Calculated properties

| Crystal | Space group | Case | Functional | Remark | Formation energy [eV] |
|---|---|---|---|---|---|
| monoclinic InNaP | C2/m | neutral point defect V_Na, relative to the pure elements, supercell of 36 atoms | r2SCAN meta-GGA | - | 1.53 |
| defect chalcopyrite Al2HgS4 | - | neutral point defect V_S, relative to the pure elements, supercell of 35 atoms | r2SCAN meta-GGA | - | 2.62 |
| monoclinic AcCN2F | P21/m | neutral point defect C_i, relative to the pure elements, supercell of 40 atoms | r2SCAN+rVV10 | - | 4.23 |
| monoclinic ordered In0.375Ga0.625Se0.75S0.25 | Pm | neutral point defect V_Se (site 5 of 6), relative to the pure elements, supercell of 32 atoms | optB88-vdW | doubtful: it includes the strain energy of another functional's geometry | 1.67 |